Computed values

formula, system, method, remark, kB T² d ln k/dT for the reaction from the adsorbed state at 250 °C [eV], "log10 of the surface reaction rate constant relative to the adsorbed state, k in s⁻¹, T = 250 °C", "log10 kr (reverse reaction, kr in s⁻¹) at 250 °C", "base-10 logarithm of the per-site forward rate in s⁻¹ at 250 °C, assuming no reverse reaction"
"OH- and NH-terminated β-Si₃N₄(0001) (6.0 OH/nm², 6.0 NH/nm²)", "reaction O-H* + Mo(cht)(CO)3 → O-Mo(CO)3(cht·H)* (Mo(cht)(CO)3 = tricarbonyl(cycloheptatriene)molybdenum), in-plane cell area 1.50 nm², pressure of the gas 10 Pa", transition-state theory on ωB97M-V//r2SCAN+rVV10, r2SCAN+rVV10 missed its lab check on sticking probabilities; the slab has a lower form; with estimated vibrations, 1.38, -1.7, -0.1, -8.4